Task: estimate the ωB97M(2)//PBE0-D3(BJ) result for the gas-phase reaction Lu(OMe)3 → Lu(OMe)2 + OMe (remark: not checked against measurements).
Answer: enthalpy of bond dissociation at 298 K 432.2 kJ/mol

Q: What does r2SCAN-D4//PBE0-D3(BJ) give for the gas-phase reaction Cu(Me-amd) → Cu + Me-amd (Me-amd: N,N'-dimethylacetamidinato) (remark: not checked against measurements)?
A: The enthalpy of bond dissociation at 298 K is 248.1 kJ/mol.

Q: What does PBE0-D3(BJ) give for the gas-phase reaction AlMe2 → AlMe + Me (remark: not checked against measurements)?
A: The enthalpy of bond dissociation at 298 K is 196.9 kJ/mol and the ΔS of reaction at T = 298 K and p = 1 bar is 123 J/(mol K).

Q: What does r2SCAN-D4//PBE0-D3(BJ) give for the gas-phase reaction Hf(NMe2)3(dmp) → Hf(NMe2)3 + dmp (dmp: 3-dimethylaminopropyl) (remark: not checked against measurements)?
A: The enthalpy of bond dissociation at 298 K is 330.4 kJ/mol.

Q: What does ωB97M(2)//PBE0-D3(BJ) give for the gas-phase reaction NiCp(allyl) → Ni(allyl) + Cp (remark: not checked against measurements; far from the other functionals)?
A: The enthalpy of bond dissociation at 298 K is 485.5 kJ/mol.

Q: What does CCSD(T)//PBE0-D3(BJ) give for the gas-phase reaction Sc(iBu)Cl2 → ScCl2 + iBu (remark: not checked against measurements)?
A: The enthalpy of bond dissociation at 298 K is 304.7 kJ/mol.

Q: What does r2SCAN-D4//PBE0-D3(BJ) give for the gas-phase reaction InH2(OH) → InH2 + OH (remark: not checked against measurements)?
A: The enthalpy of bond dissociation at 298 K is 375.6 kJ/mol.

Q: What does ωB97M(2)//PBE0-D3(BJ) give for the gas-phase reaction Zn(acac)2(C2H4) → Zn(acac)2 + C2H4 (acac: acetylacetonato) (remark: not checked against measurements; a ligand is only loosely held)?
A: The enthalpy of bond dissociation at 298 K is 11.5 kJ/mol.

Q: What does ωB97M-V//PBE0-D3(BJ) give for the gas-phase reaction Ca(dmap)2 → Ca(dmap) + dmap (dmap: 1-dimethylamino-2-propoxo) (remark: not checked against measurements)?
A: The enthalpy of bond dissociation at 298 K is 466.9 kJ/mol, the ΔG_r at 298 K and 1 bar is 409 kJ/mol, the ΔG_r at 500 K and 1 bar is 366 kJ/mol and the ΔG_r at 700 K and 1 bar is 323 kJ/mol.

Q: What does ωB97M-V//PBE0-D3(BJ) give for the gas-phase reaction SnMe3(SiH3) → SnMe3 + SiH3?
A: The enthalpy of bond dissociation at 298 K is 281.2 kJ/mol, the ΔG_r at 298 K and 1 bar is 234 kJ/mol, the ΔG_r at 500 K and 1 bar is 200 kJ/mol and the ΔG_r at 700 K and 1 bar is 167 kJ/mol.

Task: estimate the r2SCAN-D4//PBE0-D3(BJ) result for the gas-phase reaction RhCp(CO)(PF3) → RhCp(PF3) + CO (remark: not checked against measurements; the program warned about an electronic state; a ground state's spin is unsure).
Answer: enthalpy of bond dissociation at 298 K 263.4 kJ/mol

Task: estimate the ωB97M-V//PBE0-D3(BJ) result for the gas-phase reaction Si2Cl6 → Si(SiCl3)Cl2 + Cl.
Answer: enthalpy of bond dissociation at 298 K 452.7 kJ/mol, ΔG_r at 298 K and 1 bar 406 kJ/mol, ΔG_r at 500 K and 1 bar 373 kJ/mol and ΔG_r at 700 K and 1 bar 341 kJ/mol

Q: What does PBE0-D3(BJ) give for the gas-phase reaction TeH(SiMe3) → TeH + SiMe3 (remark: spin-orbit coupling is treated only roughly)?
A: The enthalpy of bond dissociation at 298 K is 280.0 kJ/mol and the ΔS of reaction at T = 298 K and p = 1 bar is 142 J/(mol K).

Task: estimate the ωB97M(2)//PBE0-D3(BJ) result for the gas-phase reaction AlEtCl2 → AlCl2 + Et (remark: not checked against measurements).
Answer: enthalpy of bond dissociation at 298 K 330.8 kJ/mol

Task: estimate the PBE0-D3(BJ) result for the gas-phase reaction AlCl2(OH) → AlCl(OH) + Cl (remark: not checked against measurements).
Answer: enthalpy of bond dissociation at 298 K 475.6 kJ/mol and ΔS of reaction at T = 298 K and p = 1 bar 133 J/(mol K)

Q: What does CCSD(T)//PBE0-D3(BJ) give for the gas-phase reaction ScCl2(NEtMe) → ScCl2 + NEtMe (remark: not checked against measurements)?
A: The enthalpy of bond dissociation at 298 K is 387.2 kJ/mol.

Task: estimate the ωB97M-V//PBE0-D3(BJ) result for the gas-phase reaction In(NH2)(NMe2)2 → In(NH2)(NMe2) + NMe2 (remark: not checked against measurements).
Answer: enthalpy of bond dissociation at 298 K 236.0 kJ/mol, ΔG_r at 298 K and 1 bar 185 kJ/mol, ΔG_r at 500 K and 1 bar 147 kJ/mol and ΔG_r at 700 K and 1 bar 110 kJ/mol

Task: estimate the r2SCAN-D4//PBE0-D3(BJ) result for the gas-phase reaction ZrCl4(AsH3) → ZrCl4 + AsH3 (remark: not checked against measurements).
Answer: enthalpy of bond dissociation at 298 K 25.5 kJ/mol

Task: estimate the CCSD(T)//PBE0-D3(BJ) result for the gas-phase reaction Pt(CO)3(PH3) → Pt(CO)2(PH3) + CO (remark: not checked against measurements).
Answer: enthalpy of bond dissociation at 298 K 54.1 kJ/mol

Task: estimate the ωB97M(2)//PBE0-D3(BJ) result for the gas-phase reaction Cr(CO)5(SMe2) → Cr(CO)5 + Me2S (remark: this method missed its lab check).
Answer: enthalpy of bond dissociation at 298 K 159.9 kJ/mol

Q: What does r2SCAN-D4//PBE0-D3(BJ) give for the gas-phase reaction BCl2(NEtMe) → BCl(NEtMe) + Cl (remark: not checked against measurements)?
A: The enthalpy of bond dissociation at 298 K is 486.6 kJ/mol.

Task: estimate the r2SCAN-D4//PBE0-D3(BJ) result for the gas-phase reaction Pt(CO)3(py) → Pt(CO)3 + pyridine (py: pyridine) (remark: not checked against measurements).
Answer: enthalpy of bond dissociation at 298 K 32.8 kJ/mol

Q: What does PBE0-D3(BJ) give for the gas-phase reaction SbF → Sb + F?
A: The enthalpy of bond dissociation at 298 K is 397.4 kJ/mol and the ΔS of reaction at T = 298 K and p = 1 bar is 99 J/(mol K).

Task: estimate the r2SCAN-D4//PBE0-D3(BJ) result for the gas-phase reaction ZnF(OH) → ZnF + OH (remark: not checked against measurements).
Answer: enthalpy of bond dissociation at 298 K 393.4 kJ/mol